Simulation summary

Q: What does rev-vdW-DF2 give for Rh(cod)Cp adsorbed on Rh(211) (cod: 1,5-cyclooctadiene)?
A: The shortest Rh(adsorbate)–Rh(surface) bond length is 2.70 angstrom, the shortest C-Rh distance (adsorbate C, surface Rh) is 2.04 angstrom, the longest Rh-C bond length in the adsorbate is 2.23 angstrom and the longest C-C bond length in the adsorbate is 1.54 angstrom.